{"compound": "alpha-quartz SiO2", "space_group": "P3221", "system": "Ge on Si's site next to P on Si's site, charge 0, spin 1/2, about C1 symmetry, nucleus: O with 1 Si at 1.60 Å and 1 Ge at 1.78 Å, 1.78 Å from the atom with the most spin, the lower in isotropic coupling's size of 2 such", "method": "HSE06", "remark": "this charge is never the stable one", "atomic p spin population ρp (PAW sphere) [electrons]": 0.033}
{"compound": "m-HfO₂", "system": "point defect Co_Hf, charge +2, spin 3/2, about C1 symmetry, nucleus: O with 1 Co at 1.97 Å and 2 Hf at 2.30 to 2.44 Å, 1.97 Å from the atom with the most spin", "method": "HSE06", "remark": "a lower, rearranged state exists; the ground state is unsure", "atomic p spin population ρp (PAW sphere) [electrons]": 0.726}